cubic InPd₂Mn in Fm3̄m, at 10 GPa by HSE06 → magnetization M 1.15 μB per atom
tetragonal GaCo₂Y₃ in P4/mmm, (001) in-plane biaxial strain of -2.25%, no out-of-plane cell relaxation by r2SCAN+rVV10 (remark: doubtful) → magnetization M 0.23 μB per atom
Mg2RuPtCu4 in I4/mmm by r²SCAN → magnetization M 0.14 μB per atom
alpha′-FeCo, (111) in-plane biaxial strain of -3%, no out-of-plane cell relaxation by r²SCAN → magnetization M 2.37 μB per atom [experiment: unstrained FeCo (Pm-3m): saturation moment per atom 2.4 μB (nearly complete atomic order)]